PBEsol run on Y2O3 [P2_1/m, no. 11] finished: E − E(Ia-3) = 72.90 meV per atom
r2SCAN run on corundum-type In2O3 finished: E − E(Ia-3) = 21.28 meV per atom